Crystal & Symmetry & Method & Remark & Formation energy [eV per atom] \\
\hline
CoNiAgAl & Pmm2 & DFT-PBEsol & - & 0.0 \\
tetragonal IrLiK$_2$Cl$_6$ & I4/m, No. 87 & optB88-vdW & doubtful: it includes the strain energy of another functional's geometry & -1.6 \\
tetragonal Ge$_2$Nb$_4$GaSiSb$_4$ & I-42m, No. 121 & r2SCAN-L & - & -0.3 \\
trigonal GaNaSbH & P3m1, No. 156 & RPA@r2SCAN & - & -0.3 \\
monoclinic ordered K$_{0.5}$Na$_{0.5}$InI$_{1.5}$Br$_{0.5}$ & Pm, No. 6 & SCAN & doubtful: it includes the strain energy of another functional's geometry & -1.2 \\
BaCu2Ni & R3m & PET-OMat-S (machine-learned potential) & - & 0.0 \\
tetragonal In$_6$ZnSiN$_8$ & P-42m, No. 111 & BLYP & doubtful: it includes the strain energy of another functional's geometry & -0.1 \\
trigonal Mo$_2$TaS$_2$Se$_4$ & P3m1, No. 156 & DFT-r2SCAN & doubtful: it includes the strain energy of another functional's geometry & -0.7 \\
tetragonal RuTi$_2$Hf & P4/mmm, No. 123 & DFT-HSE06 & doubtful: it includes the strain energy of another functional's geometry & -0.4 \\
rhombohedral CuBa$_2$Si & R3m, No. 160 & DFT-PBEsol & - & -0.3 \\
orthorhombic PbCu$_2$Se$_2$Te & Imm2, No. 44 & PET-MAD-S 1.6 (machine-learned potential) & - & -0.2 \\
trigonal ordered TaW$_{0.5}$Mo$_{0.5}$N$_2$ & P3m1, No. 156 & MS-PBEl & doubtful: it includes the strain energy of another functional's geometry & -0.5 \\
cubic GaInHfY & F-43m, No. 216 & r2SCAN+D3(BJ) & - & -0.3 \\
orthorhombic AuSr$_2$Sb & Amm2, No. 38 & PET-OMat-S (machine-learned potential) & - & -0.9 \\
monoclinic MgCdAsO$_4$F & C2/c, No. 15 & PBEsol+D3 & doubtful: it includes the strain energy of another functional's geometry & -2.0 \\
LiScSe2 & P-3m1 & DFT-HSE06 & doubtful: it includes the strain energy of another functional's geometry & -1.8 \\
tetragonal K$_2$NaBr$_3$ & I4/mmm, No. 139 & DFT (LDA) & - & -2.1 \\
hexagonal Hf$_2$GeN & P6$_3$/mmc, No. 194 & r2SCAN+SOC & - & -1.2 \\
tetragonal MnInP & P4/nmm, No. 129 & DFT-HSE06 & - & 0.5 \\
Pd2AuIn & P4/mmm & DFT (LDA) & - & -0.5 \\
orthorhombic lanthanum orthoantimonate & Cmmm, No. 65 & DFT-r2SCAN & - & -2.4 \\
Ti5Fe & P4/mmm & PET-OMat-S (machine-learned potential) & - & -0.1 \\
tetragonal sodium bismuth tetrafluoride & P4/mmm, No. 123 & DFT-r2SCAN & - & -2.8 \\
STe2 & Fmmm & SCAN & doubtful: it includes the strain energy of another functional's geometry & 0.2 \\
TiZrS3Se & Cm & optB88-vdW & doubtful: it includes the strain energy of another functional's geometry & -1.6 \\
cubic GaPdZrLi & F-43m, No. 216 & PET-OMAD-S+D3(BJ) (machine-learned potential) & - & -0.7 \\
orthorhombic ordered In$_{0.5}$Ga$_{0.5}$BSb$_2$ & Amm2, No. 38 & DFT-r2SCAN & - & 0.3 \\
monoclinic AlPS$_2$Se$_2$ & C2, No. 5 & vdW-DF-C09 & doubtful: it includes the strain energy of another functional's geometry & -0.6 \\
tetragonal Na$_4$H$_3$F & I4/mmm, No. 139 & r2SCAN+SOC & - & -0.9 \\
SnGe7As8Se8 & P2 & PET-OMat-S+D3(BJ) (machine-learned potential) & - & -0.1 \\
monoclinic ScLa$_3$Se$_4$O$_4$ & C2, No. 5 & DFT-HSE06 & - & -2.6 \\
monoclinic ordered Al$_{0.25}$Ga$_{0.75}$S & C2, No. 5 & DFT-PBEsol & - & -0.6 \\